First-principles data

PW91 run on wurtzite tin carbide (#186), -0.75% biaxial strain in the (0001) plane finished: calculated VBM–CBM gap = 0.8 eV
GFN1-xTB (tight binding) run on In4NPAs2 (#160), -1.5% uniaxial strain along [0001] finished: volume = 24 A^3/atom
PBE run on Co4Cr8P11As (#6) finished: net magnetization = 0.3 μB per atom
PBE run on NaLiTi4O8 (F-43m) finished: volume = 11 A^3/atom
PBE run on ZrSi4C5 (R3m) finished: minimum optical phonon frequency ω_min at the Γ point (imaginary modes negative) = 47.01 cm-1
SevenNet-0 (machine-learned potential) run on Ni3IrSi4 (#6), -1.5% biaxial strain in the (010) plane finished: volume = 13 A^3/atom
PET-OMat-S (machine-learned potential) run on NiTi2HfSi4 (#6) finished: volume = 15 A^3/atom
HSE06 run on FeMg3F8 (#65) finished: net magnetization = 0.3 μB per atom